- cubic Y3GaO6 (space group Ia-3), spin-restricted: r²SCAN density 5.27 g/cc, cohesive energy per atom 6.53 eV per atom
- tetragonal Cr2MnFeAl2 (space group P4mm): r²SCAN density 5.44 g/cc, formation energy with respect to competing phases 124 meV/atom, cohesive energy per atom 3.75 eV per atom, D(EF) 0.44 per eV per atom
- Y2Zn7Al (space group P4mm): r²SCAN density 6.15 g/cc, formation energy with respect to competing phases 21 meV/atom, cohesive energy per atom 2.59 eV per atom, D(EF) 0.44 per eV per atom
- orthorhombic Mg3ZnS4 (space group Pmn21): r2SCAN+rVV10 density 2.56 g/cc, formation energy with respect to competing phases 46 meV/atom, cohesive energy per atom 3.89 eV per atom
- orthorhombic SnICl (space group Pnma): r2SCAN+rVV10 density 4.90 g/cc, formation energy with respect to competing phases -17 meV/atom, cohesive energy per atom 2.94 eV per atom
- La4Ir6O19 (space group I23): r²SCAN density 8.98 g/cc, formation energy with respect to competing phases 19 meV/atom, cohesive energy per atom 5.78 eV per atom
- Li4La3Au4 (space group Immm): r²SCAN density 8.31 g/cc, formation energy with respect to competing phases 7 meV/atom, cohesive energy per atom 3.53 eV per atom, D(EF) 0.60 per eV per atom
- GeSeS (space group P21/c): r2SCAN+D4 density 3.89 g/cc, formation energy with respect to competing phases 6 meV/atom; vs experiment: GeSeS (α): density 4 g/cm³
- hexagonal Cu3In (space group P63/mmc): r2SCAN+rVV10 density 9.30 g/cc, formation energy with respect to competing phases 19 meV/atom, cohesive energy per atom 3.78 eV per atom, D(EF) 0.32 per eV per atom
- monoclinic LiMn2Al8 (space group Cm): r²SCAN density 3.39 g/cc, formation energy with respect to competing phases 40 meV/atom, cohesive energy per atom 3.51 eV per atom, D(EF) 0.44 per eV per atom
- monoclinic neodymium tin oxide (space group P21/c): r²SCAN density 6.73 g/cc, formation energy with respect to competing phases 196 meV/atom
- Ti6Ga2O (space group Fm-3m): r²SCAN density 5.55 g/cc, formation energy with respect to competing phases 27 meV/atom, cohesive energy per atom 5.02 eV per atom
- xenotime-type scandium orthoarsenate: r²SCAN density 4.41 g/cc, formation energy with respect to competing phases -117 meV/atom, cohesive energy per atom 5.51 eV per atom
- tetragonal La2Ni3IrSn4 (space group P4mm): r²SCAN density 8.94 g/cc, formation energy with respect to competing phases 17 meV/atom, cohesive energy per atom 4.79 eV per atom, D(EF) 0.60 per eV per atom
- paraelectric SbSI (space group Pnma): r2SCAN+rVV10 density 5.17 g/cc, formation energy with respect to competing phases -39 meV/atom, cohesive energy per atom 2.82 eV per atom; vs experiment: density 5.33 g/cm³ (308 K, X-ray)
- rutile hafnium(IV) oxide: r²SCAN density 9.27 g/cc, formation energy with respect to competing phases 41 meV/atom, cohesive energy per atom 7.78 eV per atom; vs experiment: HfO2 (phase not stated): density 10.108 g/cm³ (X-ray diffraction), cohesive energy 7.98 eV per atom (atomization enthalpy at 298 K, from measured heats, thermochemical cycle)
- orthorhombic LiCaN (space group Pnma): r2SCAN+rVV10 density 2.41 g/cc, formation energy with respect to competing phases -41 meV/atom, cohesive energy per atom 3.69 eV per atom
- BaCuScS3 (space group Cmcm): r2SCAN+rVV10 density 4.49 g/cc, formation energy with respect to competing phases -72 meV/atom, cohesive energy per atom 5.22 eV per atom
- tetragonal Pt7InSi2 (space group I4/mmm): r²SCAN density 16.20 g/cc, formation energy with respect to competing phases -11 meV/atom, cohesive energy per atom 5.79 eV per atom, D(EF) 0.28 per eV per atom
- WMo8 (space group I4/mmm): r²SCAN density 11.20 g/cc, formation energy with respect to competing phases 5 meV/atom, cohesive energy per atom 5.89 eV per atom, D(EF) 0.56 per eV per atom
- hexagonal Sc2MgN (space group P63/mmc): r²SCAN density 2.99 g/cc, formation energy with respect to competing phases 49 meV/atom, cohesive energy per atom 4.70 eV per atom, D(EF) 0.50 per eV per atom
- cubic Sc6Ga2O (space group Fm-3m): r2SCAN+rVV10 density 4.25 g/cc, formation energy with respect to competing phases 48 meV/atom, cohesive energy per atom 4.87 eV per atom, D(EF) 0.74 per eV per atom
- trigonal BaBAsO5 (space group P3121): r2SCAN+rVV10 density 4.63 g/cc, formation energy with respect to competing phases -9 meV/atom, cohesive energy per atom 5.67 eV per atom
- Mn5Rh (space group Cmmm): r²SCAN density 7.39 g/cc, formation energy with respect to competing phases 22 meV/atom, cohesive energy per atom 3.80 eV per atom, D(EF) 0.52 per eV per atom
- tetragonal K3Cu2Br6 (space group I4/mmm): r²SCAN density 3.66 g/cc, formation energy with respect to competing phases 20 meV/atom, cohesive energy per atom 2.93 eV per atom, D(EF) 0.17 per eV per atom
- Rb2HgSiSe4 (space group I-42m): r²SCAN density 5.00 g/cc, formation energy with respect to competing phases 23 meV/atom, cohesive energy per atom 3.00 eV per atom
- hcp elemental cadmium: r²SCAN density 8.44 g/cc, cohesive energy per atom 1.07 eV per atom, D(EF) 0.229 per eV per atom; vs experiment: density 8660 kg/m³ (293 K), cohesive energy 112.01 kJ/mol (atomisation enthalpy at 298 K)
- Hf36ZnSi17C18 (space group P-6m2): r²SCAN density 10.69 g/cc, formation energy with respect to competing phases 121 meV/atom, cohesive energy per atom 7.05 eV per atom, D(EF) 0.37 per eV per atom
- hexagonal Sc5Ge3 (space group P63/mcm): r²SCAN density 4.57 g/cc, formation energy with respect to competing phases -107 meV/atom, cohesive energy per atom 4.89 eV per atom, D(EF) 0.55 per eV per atom
- ZnMo8O10 (space group I41md): r2SCAN+rVV10 density 7.71 g/cc, formation energy with respect to competing phases -17 meV/atom, cohesive energy per atom 5.85 eV per atom, D(EF) 0.10 per eV per atom
- anti-post-perovskite V3PN: r²SCAN density 5.99 g/cc, formation energy with respect to competing phases 17 meV/atom, cohesive energy per atom 5.49 eV per atom, D(EF) 0.63 per eV per atom
- orthorhombic Sc4ON3 (space group Cmmm), spin-restricted: r²SCAN density 4.39 g/cc, cohesive energy per atom 6.68 eV per atom, D(EF) 0.166 per eV per atom